First-principles data

normal near-interfacial Si-Si bond (F added) in SiO2-on-Si(001) model 3, distance from interface 1 into the Si: 1.6 Å; HSE06 (remark: one site in one model; the passivant doesn't stay bonded at the defect; the defect moves or rebonds away from this site; this method missed its lab check); transition level above valence band of Si (+1/0) 0.19 eV; transition level above valence band of Si (0/-1) 1.06 eV